DFT results

The (100) surface of TiNbO4 in P-421m (4.8 Å film) was studied in r²SCAN (remark: doubtful), where its WF equals 4.42 eV.